When the reaction O-[C3H9Si]* + Y(MeCp)3 → O-Y(MeCp)2* + [C3H9Si]MeCp (Y(MeCp)3 = tris(methylcyclopentadienyl)yttrium) at a full inhibitor layer of (dimethylamino)trimethylsilane (bound by SiMe3(NMe2) + H* → SiC3H9* + C2H7N; 2.8 per nm²) on non-crystalline SiO2 with 4.1 surface OH groups per square nanometer (1.45 nm² supercell) is calculated with rev-vdW-DF2//r²SCAN+rVV10 (remark: not checked against measurements; a spectator ligand has slipped on or left its metal; one patch of a glass that a learned potential made; the slab has a lower form), the reaction energy from the separated reactants to the adsorbed products is 2.44 eV.